{"formula": "oxygen adatom on the (111) face of iridium with a pre-existing C5H5 adlayer of 1.9 rings per nm²", "case": "lateral cell area: 1.61 nm²", "xc": "RPBE//rev-vdW-DF2", "remark": "the same calculation in rev-vdW-DF2 missed its lab check on clean surfaces; the layer has a lower arrangement that the search missed; the clean surface's cell may differ in width", "change in adsorption energy from the clean surface (positive if weaker) [eV]": 0.08}
{"formula": "boron interstitial in amorphous Ta50C25N25", "case": "starting positions at the largest voids, after relaxation, mean over sites", "xc": "DFT-r2SCAN", "remark": "a learned potential made the glass", "Bader charge of B (at the easiest hop's saddle) [e]": 0.10, "Bader volume of B (at the easiest hop's saddle) [Å³]": 8.4, "magnetic moment of B (at the easiest hop's saddle) [μB]": 0, "distance from B to its nearest atom (at the easiest hop's saddle) [Å]": 1.53}